r2SCAN run on extra Rb atom in porous OSG (SiCOH) with CH3:Si = 2:3, charge: +1, configurational average over supercells (remark: the glass is a bond-switching model) finished: QTAIM charge of Rb at the transition state of migration = 0.93 e, net spin moment at the migration saddle point = 0.0 μ_B, distance between Rb and the closest neighboring atom in the activated state of migration = 2.82 Å, strain energy of the glass at the transition state of migration = 0.33 eV